At the GGA-PBEsol level, BaPbO3 (C2/m) shows a calculated smallest direct gap of 1.194 eV.
According to LDA, LiPbIrH₆ (F4̄3m) has a calculated band gap of 1.41 eV.
According to r²SCAN, BaTiN₂ (I4̄2d) (under 5 GPa pressure) has a static dielectric constant of 19.4.
According to SOGGA11, MgPtPd₂ (P4/mmm) (remark: doubtful) has a mean Fermi velocity of 3.463 10⁵ m/s.